formula & system & theory & remark & E(TS) − E(free molecule) − E(empty glass) [eV] \\
\hline
amorphous Si:H at 10 at.% H concentration (cell composition H$_{12}$Si$_{108}$) & reaction Si-Si + NH3 → Si-NH2 + H-Si of one molecule with one Si-Si bond, mean over 3 typical bonds & PBE0-D3(BJ) on r2SCAN+rVV10 geometries & barely checked against measurements; a learned potential made the glass; some cells of the glass have a lower form; probably about 0.2 eV too low, to judge by coupled cluster on molecules; many such bonds gave no path; at some sites a higher saddle may lie on the way & 3.46 \\